Simulation summary

- monoclinic S4SeZr (P2/m): HSE06+D3 cell parameter a 5.946 Å, unit-cell parameter b 3.599 Å, lattice constant c 6.300 Å, ρ_calc 3.676 g/cc, average nearest-neighbor distance ⟨dNN⟩ 2.493 Å, ∠(a, c) of the conventional cell 89.93 degrees